Simulation summary

## full-Heusler ScPd2Sn (331)
r2SCAN meta-GGA results
electron work function: 4.32 eV